compound & system & method & remark & binding energy of OH at the defect relative to a free OH radical (positive if bound), same charge 0 before and after [eV] & energy released on binding a free OH radical, E_F at the VBM of GaAs [eV] & energy released on binding a free OH radical, Fermi level at the middle of the GaAs band gap [eV] & binding energy (bound if positive) w.r.t. the free OH radical, n-type limit with E_F at the CBM of GaAs [eV] \\
\hline
As dangling bond (backed by two Ga) with added OH near the interface of Al2O3 on As-terminated GaAs(001) & distance from interface 1 0.7 Å, within GaAs, upper (001) face ending in As and adjoining Al2O3 & r2SCAN & one site in one model; the site was built around H, so may be tight; a lower structure may be missing; the passivant doesn't stay bonded at the defect; the defect moves or rebonds away from this site; not checked against measurements & 4.43 & 3.69 & 4.12 & 4.04 \\